According to r2SCAN+U, CsKUCl6 [P-31c] has a formation energy of -2.2 eV per atom.
According to r²SCAN, GdAlO3 [Pm-3m] has a formation energy of -3.5 eV per atom. As measured, GdAlO3 (perovskite, Pnma) has a formation enthalpy of -1785 kJ/mol (298 K).
According to r2SCAN+rVV10, Cs3Pb2Br4Cl3 [Imm2] has a formation energy of -1.7 eV per atom.
At the r²SCAN level, V2W2Al [C2/m] shows a formation energy of -0.1 eV per atom.
At the r2SCAN+U level, NiMnTi2O6 [R3] shows a formation energy of -2.7 eV per atom.
At the r²SCAN level, TiTaPt2 [P4/mmm] shows a formation energy of -0.8 eV per atom.
According to r²SCAN, CaFeTa2N4 [Cmcm] has a formation energy of -1.1 eV per atom.
According to r2SCAN+rVV10, Tl3TbBi2S6 [C2/m] has a formation energy of -0.9 eV per atom.
According to r²SCAN, Zr4Co2In3Ga2 [P2/m] has a formation energy of -0.4 eV per atom.
At the r2SCAN+rVV10 level, RbCrP2Se7 [C2] shows a formation energy of -0.5 eV per atom.
According to r²SCAN, LaGeF7 [P2_1/c] has a formation energy of -3.5 eV per atom.
At the r²SCAN level, Nb2AuAl [P4/mmm] shows a formation energy of -0.3 eV per atom.
At the r²SCAN level, Y2Au [Cmc2_1] shows a formation energy of -0.6 eV per atom.
According to r²SCAN, Ca2Pd12P7 [P-3] has a formation energy of -0.7 eV per atom.
At the r²SCAN level, AuInO2 [R-3m] shows a formation energy of -1.2 eV per atom.
According to r²SCAN, K2SrCu3F12 [R-3m] has a formation energy of -2.5 eV per atom.
At the r²SCAN level, CoRhPd [I4mm] shows a formation energy of 0.0 eV per atom.
According to r²SCAN, Dy2Pd2Pb [P4/mbm] has a formation energy of -0.9 eV per atom.
According to r²SCAN, Ca4MgGa [C2/c] has a formation energy of -0.2 eV per atom.
According to r2SCAN+rVV10, C14H16CdN2O6 [P21/c] has a formation energy of -0.4 eV per atom.
At the r²SCAN level, NbV3Sn2C2 [P3m1] shows a formation energy of -0.4 eV per atom.
According to r2SCAN+rVV10, C14H10Cl2O2 [P-1] has a formation energy of -0.2 eV per atom.
At the r²SCAN level, TlInGa2F8 [P-3m1] shows a formation energy of -2.4 eV per atom.
At the r²SCAN level, Fe4Pt5Al [P4/mmm] shows a formation energy of -0.5 eV per atom.